- cobalt nickel silicide CoNi2Si6 (I4/mmm), pressurized to 3 GPa: PBEsol mean density of states in a window of roughly ±0.2 eV centred on EF 0.143 states/eV per atom